* Sr2OSe (P4/nmm): r2SCAN and r2SCAN+rVV10 electronic permittivity 4.31, ionic permittivity 9.66, refractive index 2.08, birefringence 0.055, reflectance below the gap 0.122, electronic polarisability 12.2 Å³ per formula unit